Computed values

monoclinic Pb3Se2Sn3Te4 (space group C2/m) (-1.5% equibiaxial strain in (010)) was studied in DFT (r2SCAN), where its cell length a equals 19.32 Å, its unit cell dimension b equals 4.512 Å, its unit-cell parameter c equals 8.875 Å, its density equals 7.282 g/cm³, its average nearest-neighbour interatomic distance equals 3.071 Å and its distance from selenium to the closest atom in its first coordination shell equals 2.989 Å.